Simulation summary

We ran HSE06 hybrid DFT on Sr on Hf's site next to W on Hf's site in HfZrO4 in Pc (an ordered alloy) and found that its (0/-1) level relative to the valence band maximum is 3.43 eV, its (0/-1) level's depth below the conduction band minimum is 2.16 eV, its (-1/-2) level relative to the valence band maximum is 3.90 eV, its (-1/-2) level's depth below the conduction band minimum is 1.68 eV, its (-2/-3) level relative to the valence band maximum is 4.92 eV and its (-2/-3) level's depth below the conduction band minimum is 0.66 eV.

When an As-on-In antisite defect (As_In) in cubic InGa7As8 in F-43m is calculated with r2SCAN with HSE06 band edges (remark: further charges may be stable), the (+2/+1) level relative to the valence band maximum is 0.44 eV and the (+2/+1) level's depth below the conduction band minimum is 0.62 eV.

When Cr on the Hf site (Cr_Hf) in triclinic Hf3TiO8 in P-1 (site 2i at 0.22 0.79 0.77) is calculated with HSE06 hybrid DFT, the (+2/+1) level relative to the valence band maximum is 0.63 eV, the (+2/+1) level's depth below the conduction band minimum is 4.04 eV, the (+1/0) level relative to the valence band maximum is 1.14 eV, the (+1/0) level's depth below the conduction band minimum is 3.52 eV, the (0/-1) level relative to the valence band maximum is 1.69 eV and the (0/-1) level's depth below the conduction band minimum is 2.97 eV.

When I on Te's site in InSiTe in R-3m is calculated with r2SCAN+rVV10 with HSE06 band edges, the (+1/0) level relative to the valence band maximum is 0.88 eV and the (+1/0) level's depth below the conduction band minimum is 0.02 eV.

When Se vacancy in chalcopyrite AgGaSe2 in I-42d is calculated with r2SCAN+rVV10 with HSE06 band edges, the (+2/0) level relative to the valence band maximum is 0.27 eV, the (+2/0) level's depth below the conduction band minimum is 1.17 eV, the (0/-1) level relative to the valence band maximum is 1.08 eV and the (0/-1) level's depth below the conduction band minimum is 0.36 eV.

We ran PBE0 on Ba on Hf's site next to N on O's site in monoclinic HfO2 in P21/c and found that its (+2/-1) level relative to the valence band maximum is 2.37 eV and its (-1/-3) level relative to the valence band maximum is 3.54 eV.

We ran r2SCAN+rVV10 with HSE06 band edges on Ni on Ge's site in Ag2HgGeTe2S2 in C2 (remark: further charges may be stable) and found that its (0/-1) level relative to the valence band maximum is 0.53 eV, its (0/-1) level's depth below the conduction band minimum is 0.33 eV, its (-1/-2) level relative to the valence band maximum is 0.86 eV and its (-1/-2) level's depth below the conduction band minimum is 0.00 eV.

We ran HSE06 hybrid DFT on a vacant Si site (Va_Si) in okayamalite (Ca2SiB2O7) (remark: further charges may be stable) and found that its (-1/-2) level relative to the valence band maximum is 2.59 eV, its (-1/-2) level's depth below the conduction band minimum is 5.13 eV, its (-2/-4) level relative to the valence band maximum is 4.00 eV and its (-2/-4) level's depth below the conduction band minimum is 3.73 eV.

We ran r2SCAN meta-GGA on a P–H defect pair (P_Si–H_i) in zircon-type HfSiO4 (remark: some electrons of P_Si–H_i(-4) may be the host's own; the host may rearrange around P_Si–H_i(-6); some electrons of P_Si–H_i(-6) may be the host's own; P_Si–H_i(-6) may not be converged) and found that its (-4/-6) level relative to the valence band maximum is 5.97 eV.

We ran DD-RSH-CAM on Se on the As site (Se_As) in orthorhombic Sr3SnAs4 in Pnma (site 4c at 0.18 0.25 0.79) (remark: further charges may be stable) and found that its (+1/0) level relative to the valence band maximum is 1.17 eV and its (+1/0) level's depth below the conduction band minimum is 0.01 eV.

We ran r2SCAN with HSE06 band edges on a Ti-on-Ca antisite defect (Ti_Ca) in monoclinic CaTiSiO5 in C2/c (remark: further charges may be stable) and found that its (+2/+1) level relative to the valence band maximum is 2.95 eV, its (+2/+1) level's depth below the conduction band minimum is 1.74 eV, its (+1/0) level relative to the valence band maximum is 4.68 eV and its (+1/0) level's depth below the conduction band minimum is 0.00 eV.

When an interstitial H atom (H_i) in monoclinic V2O5 in Cc is calculated with HSE06 hybrid DFT (remark: further charges may be stable), the (+1/0) level relative to the valence band maximum is 2.32 eV and the (+1/0) level's depth below the conduction band minimum is 0.66 eV.

Measurements on CdTe (F-43m) find a defect level above the valence band of 58 meV (for Li, acceptor, Cd site, photoluminescence) and a defect level above the valence band of 0.05 eV (for Li, acceptor, substitutional on Cd site). When Li on the Cd site (Li_Cd) in wurtzite CdTe is calculated with r2SCAN+rVV10 with HSE06 band edges, the (0/-1) level relative to the valence band maximum is 0.07 eV and the (0/-1) level's depth below the conduction band minimum is 1.54 eV.

We ran DD-RSH-CAM on a native Ta interstitial (Ta_i) in tetragonal AlTaO4 in I41md and found that its (+5/+4) level relative to the valence band maximum is 3.99 eV, its (+5/+4) level's depth below the conduction band minimum is 1.57 eV, its (+2/+1) level relative to the valence band maximum is 4.39 eV, its (+2/+1) level's depth below the conduction band minimum is 1.17 eV, its (+1/0) level relative to the valence band maximum is 4.74 eV and its (+1/0) level's depth below the conduction band minimum is 0.82 eV.

We ran r2SCAN with HSE06 band edges on a vacant Cd site (Va_Cd) in monoclinic CuCdGaS3 in Cm (remark: further charges may be stable) and found that its (0/-1) level relative to the valence band maximum is 0.33 eV, its (0/-1) level's depth below the conduction band minimum is 1.08 eV, its (-1/-2) level relative to the valence band maximum is 0.85 eV and its (-1/-2) level's depth below the conduction band minimum is 0.57 eV.

When a vacant As site (Va_As) in orthorhombic Ca5Sn2As6 in Pbam (site 4h at 0.07 0.39 0.5) is calculated with r2SCAN+rVV10 with HSE06 band edges (remark: further charges may be stable), the (+1/0) level relative to the valence band maximum is 0.79 eV and the (+1/0) level's depth below the conduction band minimum is 0.01 eV.